First-principles data

1. zinc-blende GaAs (space group F-43m), +1% biaxial strain in the (110) plane: Tersoff (force field) E(ε) − E(0) 1.931 meV per atom, mean in-plane stress σ∥ (positive = tensile) 1.367 GPa
2. chalcopyrite CdSnAs2 (space group I-42d), -1.5% biaxial strain in the (100) plane, other dimensions held: r²SCAN+rVV10 E(ε) − E(0) 5.071 meV per atom, mean in-plane stress σ∥ (positive = tensile) -2.006 GPa
3. K2CaH3F (space group Immm), +1% biaxial strain in the (001) plane: DFT (r2SCAN) E(ε) − E(0) 0.835 meV per atom, mean in-plane stress σ∥ (positive = tensile) 0.677 GPa
4. NbInO4 (space group Pnc2, no. 30), under biaxial strain of +2.4% in the (001) plane: DFT-PBEsol E(ε) − E(0) 11.77 meV per atom, mean in-plane stress σ∥ (positive = tensile) 6.440 GPa
5. Li2Rb2TeSe (space group Imma, no. 74), +1% [001] uniaxial strain: DFT (r2SCAN) E(ε) − E(0) 0.218 meV per atom, longitudinal stress in uniaxial tension (+) or compression (−) 0.232 GPa
6. InGa3AsBi3 (space group Amm2, no. 38), under biaxial strain of -0.5% in the (001) plane: DFT (r2SCAN) E(ε) − E(0) 0.300 meV per atom, mean in-plane stress σ∥ (positive = tensile) -0.335 GPa
7. gamma′-AlPt3, under biaxial strain of -0.8% in the (110) plane: MEAM (force field) E(ε) − E(0) 2.054 meV per atom, mean in-plane stress σ∥ (positive = tensile) -2.845 GPa
8. SnIn2ZnO6 (space group R3, no. 146), +2.4% [0001] uniaxial strain: DFT (r2SCAN) E(ε) − E(0) 3.713 meV per atom, longitudinal stress in uniaxial tension (+) or compression (−) 4.131 GPa
9. ZnCd3S3Te (space group P3m1, no. 156), under biaxial strain of -3% in the (0001) plane: r²SCAN+D4 E(ε) − E(0) 13.64 meV per atom, mean in-plane stress σ∥ (positive = tensile) -2.871 GPa
10. beta-cristobalite SiO2 (space group I-42d, no. 122), -2% [110] uniaxial strain: DFT-PBEsol E(ε) − E(0) 1.248 meV per atom, longitudinal stress in uniaxial tension (+) or compression (−) -0.942 GPa
11. MoSSe (space group Cm), +0.75% biaxial strain in the (100) plane: r²SCAN+D3(BJ) E(ε) − E(0) 1.688 meV per atom, mean in-plane stress σ∥ (positive = tensile) 1.860 GPa
12. 2H-WSe2, [1-100]–[11-20] shear strain: +4.5%: r²SCAN+D3(BJ) E(ε) − E(0) 10.50 meV per atom, shear stress σs 3.633 GPa
13. Sc2AlF9 (space group P-3m1), -1.6% biaxial strain in the (0001) plane: DFT-PBEsol E(ε) − E(0) 2.703 meV per atom, mean in-plane stress σ∥ (positive = tensile) -1.859 GPa
14. TiSi4C5 (space group I-4, no. 82), under biaxial strain of +2.4% in the (001) plane: revTPSS E(ε) − E(0) 11.27 meV per atom, mean in-plane stress σ∥ (positive = tensile) 6.934 GPa
15. RhNbGe (space group F-43m, no. 216), +1.5% strain along [110], no Poisson relaxation: MS0 E(ε) − E(0) 3.620 meV per atom, longitudinal stress in uniaxial tension (+) or compression (−) 4.643 GPa
16. CuCrTe4 (space group P2/m, no. 10), under biaxial strain of -1.5% in the (100) plane: MACE-MPA-0 (machine-learned potential) E(ε) − E(0) 2.315 meV per atom, mean in-plane stress σ∥ (positive = tensile) -0.923 GPa
17. Al5BN6 (space group P31m, no. 157), +2% [0001] uniaxial strain: PET-OMat-S+D3(BJ) (machine-learned potential) E(ε) − E(0) 4.425 meV per atom, longitudinal stress in uniaxial tension (+) or compression (−) 7.518 GPa
18. orthorhombic Sb2Se3 (space group Pnma), +1% uniaxial strain along [001]: MACE-MPA-0+D3(BJ) (machine-learned potential) E(ε) − E(0) 0.300 meV per atom, longitudinal stress in uniaxial tension (+) or compression (−) 0.343 GPa
19. monoclinic InSe, [010]–[100] shear strain: +2.25%: r²SCAN+D3(BJ) E(ε) − E(0) 1.048 meV per atom, shear stress σs 0.553 GPa
20. MgTe (space group F-43m, no. 216), +2% [110] uniaxial strain: DFT-PBEsol E(ε) − E(0) 1.310 meV per atom, longitudinal stress in uniaxial tension (+) or compression (−) 0.631 GPa
21. B1 BaO, under biaxial strain of +1% in the (001) plane, other dimensions fixed: rigid-ion Morse (force field) E(ε) − E(0) 1.932 meV per atom, mean in-plane stress σ∥ (positive = tensile) 1.443 GPa
22. BiCa2K2As (space group P4mm, no. 99), under biaxial strain of +0.75% in the (001) plane: SevenNet-0 (machine-learned potential) E(ε) − E(0) 0.353 meV per atom, mean in-plane stress σ∥ (positive = tensile) 0.199 GPa
23. B1 HfN, +1.6% [111] uniaxial strain: CHGNet 0.3.0 (machine-learned potential) E(ε) − E(0) 1.018 meV per atom, longitudinal stress in uniaxial tension (+) or compression (−) 1.711 GPa
24. SnPtScLi (space group F-43m, no. 216), under biaxial strain of +3% in the (001) plane, other dimensions fixed: MACE-MPA-0 (machine-learned potential) E(ε) − E(0) 20.75 meV per atom, mean in-plane stress σ∥ (positive = tensile) 5.919 GPa
25. YBS3 (space group C2/m), +2.25% biaxial strain in the (001) plane, other dimensions held: DFT-PBEsol E(ε) − E(0) 10.40 meV per atom, mean in-plane stress σ∥ (positive = tensile) 4.039 GPa
26. zircon-type VBiO4, +1.5% [001] uniaxial strain: revTPSS E(ε) − E(0) 2.056 meV per atom, longitudinal stress in uniaxial tension (+) or compression (−) 3.131 GPa
27. BC8 Si, under biaxial strain of -2% in the (001) plane: spline MEAM (force field) E(ε) − E(0) 11.79 meV per atom, mean in-plane stress σ∥ (positive = tensile) -5.327 GPa
28. Mo4W3Nb2 (space group P-3m1, no. 164), under biaxial strain of +1% in the (0001) plane: PET-MAD-S 1.6 (machine-learned potential) E(ε) − E(0) 3.329 meV per atom, mean in-plane stress σ∥ (positive = tensile) 3.281 GPa
29. PdAl2 (space group Fm-3m), +4.5% shear strain between [110] and [001]: PET-MAD-S 1.6 (machine-learned potential) E(ε) − E(0) 3.241 meV per atom, shear stress σs 1.327 GPa
30. Al2B6N5P3 (space group P3m1, no. 156), under biaxial strain of -4.5% in the (0001) plane, other dimensions fixed: GFN1-xTB (tight binding) E(ε) − E(0) 58.13 meV per atom, mean in-plane stress σ∥ (positive = tensile) -23.00 GPa
31. AlGa2InAs4 (space group Amm2, no. 38), -3% strain along [100], no Poisson relaxation: DFT (LDA) E(ε) − E(0) 8.909 meV per atom, longitudinal stress in uniaxial tension (+) or compression (−) -4.155 GPa
32. Mg2CdHgSe4 (space group Pm), +0.5% biaxial strain in the (100) plane: DFT-PBEsol E(ε) − E(0) 0.251 meV per atom, mean in-plane stress σ∥ (positive = tensile) 0.285 GPa